Simulation summary

When a neutral missing P atom (site 5 of 5) in Ga$_6$AlP$_5$As$_2$ [Cm] (42-atom simulation cell) is calculated with optPBE-vdW, the calculated largest spacing between adjacent energy levels near the Fermi level is 0.581 eV and the calculated E$_{gap}$ (HOMO-LUMO) is 0.000 eV.

We ran HSE06 hybrid DFT on Zn$_7$SeTe$_6$ [R3m] and found that its calculated largest spacing between adjacent energy levels near the Fermi level is 1.751 eV and its calculated E$_{gap}$ (HOMO-LUMO) is 1.751 eV.

When NaCuZr$_2$F$_{11}$ (sodium copper zirconium fluoride) [P$\bar{1}$] is calculated with r2SCAN+rVV10, the calculated largest spacing between adjacent energy levels near the Fermi level is 2.889 eV and the calculated E$_{gap}$ (HOMO-LUMO) is 1.526 eV.

We ran HSE06 hybrid DFT on a neutral Mg-on-Hg antisite in MgHgS2 [R-3m] (28-atom cell) and found that its calculated largest spacing between adjacent energy levels near the Fermi level is 2.422 eV and its calculated E$_{gap}$ (HOMO-LUMO) is 2.422 eV.

We ran HSE06 hybrid DFT on ScAg2ZnF7 [Imm2] and found that its calculated largest spacing between adjacent energy levels near the Fermi level is 3.961 eV and its calculated E$_{gap}$ (HOMO-LUMO) is 3.961 eV.

We ran HSE06 hybrid DFT on Se-site Br in ordered GeSe$_{0.25}$Te$_{0.75}$ [Pm] (substitution level 1/4) and found that its calculated largest spacing between adjacent energy levels near the Fermi level is 0.573 eV and its calculated E$_{gap}$ (HOMO-LUMO) is 0.000 eV.

We ran HSE06 hybrid DFT on Se-site As in CdZn$_3$S$_3$Se [Pmm2] (substitution level 1/4) and found that its calculated largest spacing between adjacent energy levels near the Fermi level is 1.874 eV and its calculated E$_{gap}$ (HOMO-LUMO) is 0.000 eV.

We ran GW (G0W0@r2SCAN) on rock salt GaN [Fm$\bar{3}$m] and found that its calculated largest spacing between adjacent energy levels near the Fermi level is 1.754 eV and its calculated E$_{gap}$ (HOMO-LUMO) is 1.754 eV. Experimentally, GaN (P63mc) has a band gap of 3.39 eV (bulk).

We ran DD-RSH-CAM on Si-site W in thortveitite-type In$_2$Si$_2$O$_7$ (W doping level: 25%) and found that its calculated largest spacing between adjacent energy levels near the Fermi level is 3.471 eV, its calculated E$_{gap}$ (HOMO-LUMO) is 2.506 eV, its total magnetization of the cell is 2 μB and its max. atomic spin moment m$_s$ is 0.979 μB.

When Sb-site P in BaMg$_2$SbBi [P3m1] (substitution level 1/9) is calculated with HSE06 hybrid DFT, the calculated largest spacing between adjacent energy levels near the Fermi level is 1.282 eV and the calculated E$_{gap}$ (HOMO-LUMO) is 1.282 eV.

We ran HISS on SrAgBiSe$_3$ (strontium silver bismuth selenide) [P2$_1$/m] and found that its calculated largest spacing between adjacent energy levels near the Fermi level is 1.760 eV and its calculated E$_{gap}$ (HOMO-LUMO) is 1.760 eV.

When Hg-site Sb in MgHgZn$_2$Te$_4$ (magnesium mercury zinc telluride) [I$\bar{4}$] (substitution level 1/4) is calculated with r2SCAN meta-GGA, the calculated largest spacing between adjacent energy levels near the Fermi level is 0.457 eV and the calculated E$_{gap}$ (HOMO-LUMO) is 0.000 eV.